DFT results

With PBEsol, we obtain for defect configuration 686846 of monolayer WSe2, formed by introducing 1 gold, 1 fluorine and 2 tungsten atoms and removing 3 selenium an energy from the start of -5.28 eV.
Calculations on CaNi4Ge2 (P42/mnm) with r²SCAN yield a density of 7.14 g/cm³, an energy above competing phases of 15 meV/atom, a cohesive energy of 4.46 eV/atom and a states at Fermi level of 0.61 per eV per atom.
Calculations on the (010) NaNdTi2O6 surface (No. 31) with r²SCAN yield a surface energy of 1.1 J/m².
Calculations on Ti2IrCuSn2 (No. 122) with r²SCAN yield a shear modulus of 66 GPa and a Young's modulus of 169 GPa.